Calculations on a bromine substitutional on sulfur (BrS) (site 1 of 3) in a sheet of Hf2Pt2S3Se5 (site fraction 1/9) with HSE06 yield a computed largest eigenvalue gap in the neighborhood of the Fermi level of 0.978 eV and a computed energy gap between occupied and unoccupied states of 0.000 eV.